[DFT-HSE06] Na2MnSiSe4 (P-4, tetragonal), neutral v_Si, 32-atom supercell, elemental reference states (remark: doubtful: it includes the strain energy of another functional's geometry): E_form = 5.75 eV
[DFT-HSE06] beta′-MoO3 (P21/c) (remark: doubtful): calculated maximum gap around the Fermi energy = 2.708 eV, calculated HOMO-LUMO gap = 2.708 eV [expt.: MoO3 (Pnma): optical gap 3.05 eV (approximate)]
[DFT-PBEsol] Ga4AlSb5 (I-4): second-order elastic constant C13 = 37.86 GPa, second-order elastic constant C33 = 81.43 GPa, second-order elastic constant C44 = 39.12 GPa, Poisson's ratio (Voigt–Reuss–Hill average) = 0.253, Vickers hardness (empirical model) = 4.669 GPa, polycrystalline longitudinal elastic wave velocity v_l = 4.202 km s⁻¹
[DFT (LDA)] Cd3SSeTe(010) surface (Cc, monoclinic), slab thickness = 3.8 Å: conduction band minimum below the vacuum level = 4.02 eV
[HSE06+D3] MgCd2Cl6 (C2/m, monoclinic), two-dimensional (2D) nanosheet, number of layers: 1: calculated band gap = 5.61 eV
[vdW-DF] rock-salt TiC (Fm-3m, cubic), Nb_Ti, sublattice concentration 1/27: mean density of states in a window of roughly ±0.4 eV centred on E_F = 0.166 states/eV per atom
[v2-sregTM] Sc3GaO (Pm-3m, cubic), neutral v_O, 40-atom supercell: mean density of states in a window of roughly ±0.4 eV centred on E_F = 0.704 states/eV per atom
[vdW-DF3-opt1] B24C5As (Cm, monoclinic), well-separated dopants: calculated maximum gap around the Fermi energy = 2.408 eV, calculated HOMO-LUMO gap = 0.000 eV
[DFT-r2SCAN] Mg5Ta3N8 (R-3m, rhombohedral), neutral O_i, 32-atom supercell, elemental reference states: E_form = 1.16 eV
[DFT-r2SCAN] CaMgAg6 (Pmm2, orthorhombic), Pb_Ag (site 3 of 4), sublattice concentration 1/24: mean density of states in a window of roughly ±0.4 eV centred on E_F = 0.298 states/eV per atom
[DFT-r2SCAN] RaMg2S3(010) surface (Immm, orthorhombic), slab thickness = 10.4 Å: conduction band minimum below the vacuum level = 2.30 eV
[HSE06+D3(BJ)] ordered PtS0.75Te1.25 (P3m1, trigonal), Br_Te (site 2 of 5), sublattice concentration 1/20: mean density of states in a window of roughly ±0.4 eV centred on E_F = 0.229 states/eV per atom
[DFT-r2SCAN] AuZn4Ga(110) surface (P4/mmm, tetragonal), slab thickness = 4.8 Å: surface energy γ = 0.54 J m-2
[HSE12] Sc2Mn2FeCo3C2 (Fmmm, orthorhombic): net spin moment = 1.31 μB/atom
[DFT-PBEsol] Zn2SiO4(101) surface (I-42m, tetragonal), slab thickness = 12.1 Å: ionization potential = 7.21 eV
[DFT (LDA)] CoAl7 (P2/m), Ga substituting for Al (site 2 of 5), 1 in 28 (remark: doubtful: it includes the strain energy of another functional's geometry): energy of substitution = 0.04 eV
[DFT-r2SCAN] MgRh2In (Fm-3m, cubic), Pt_Rh, sublattice concentration 1/16: mean density of states in a window of roughly ±0.4 eV centred on E_F = 0.301 states/eV per atom
[DFT-PBEsol] BeZnSeTe (P3m1, trigonal): highest Γ-point phonon frequency of the simulation cell = 513.6 cm-1
[MEAM (force field)] CoPt3 (I4/mmm, tetragonal): second-order elastic constant C44 = 104.9 GPa, Poisson's ratio (Voigt–Reuss–Hill average) = 0.368, polycrystalline longitudinal elastic wave velocity v_l = 4.363 km s⁻¹, polycrystalline shear wave velocity = 1.992 km s⁻¹, Debye temperature derived from elastic moduli = 275.1 K
[DFT-HSE06] Zr3TaSi2 (Fmm2, orthorhombic), neutral v_Ta, 36-atom supercell, elemental reference states (remark: doubtful: it includes the strain energy of another functional's geometry): E_form = 4.30 eV
[r²SCAN+SOC] Zr2TiSn (P4/mmm, tetragonal), neutral v_Ti, 32-atom supercell, elemental reference states: E_form = 1.25 eV
[DFT-r2SCAN] Ba2GaSe(100) surface (Cmcm, orthorhombic), slab thickness = 9.4 Å: WF = 1.99 eV
[DFT-r2SCAN] FePtPdNi(100) surface (I-4m2, tetragonal), slab thickness = 7.6 Å: net spin moment = 1.25 μB/atom
[MGGAC] Ba3SiO5 (I4/mcm, tetragonal), Br_O (next to 6 Ba), sublattice concentration 1/20: net spin magnetic moment per cell = 1.006 μ_B, largest on-site spin moment = 0.038 μ_B
[r²SCAN+SOC] cubic perovskite SrSiO3, Nb_Si, dopant: Nb, 25%: net spin magnetic moment per cell = 0.997 μ_B, largest on-site spin moment = 0.754 μ_B, largest magnitude of the atomic orbital moment μ_L = 0.323 μ_B
[DFT-r2SCAN] Ta3NbN4O4 (Cm): V/N = 13.5 Å³ per atom
[DFT-HSE06] Ca2Rh4InSb3 (C222, orthorhombic), Bi_Sb (4-fold site), sublattice concentration 1/9: energy of substitution = 0.81 eV
[BEEF-vdW] Rh3Co7 (Cm, monoclinic), Ag_Rh (next to 10 Co and 2 Rh), sublattice concentration 1/9: mean density of states in a window of roughly ±0.4 eV centred on E_F = 1.091 states/eV per atom, spin polarization around the Fermi energy = -40.51 %, net spin magnetic moment per cell = 41.81 μ_B, largest on-site spin moment = 1.826 μ_B
[DFT (LDA)] Cs5CuSb2(11-20) surface (R-3m, rhombohedral), slab thickness = 6.3 Å: calculated smallest valence-to-conduction band gap at the same k-point = 0.607 eV
[r²SCAN+D3(BJ)] Bi2InO4F (C2/m), (010) surface, 5.1 Å film: calculated smallest valence-to-conduction band gap at the same k-point = 1.696 eV
[DFT-PBEsol] Zr4GaSnN2 (P-6m2, hexagonal), neutral Zr_Ga, 32-atom supercell, elemental reference states (remark: doubtful): E_form = 1.56 eV
[r²SCAN-L] Nb2WMoSe8 (P1, triclinic), neutral v_Se (site 5 of 8), 24-atom supercell (remark: doubtful: the cells may differ in a second way, such as a distortion that only some of them made, so their differences needn't come from the stated change): mean density of states in a window of roughly ±0.4 eV centred on E_F = 0.372 states/eV per atom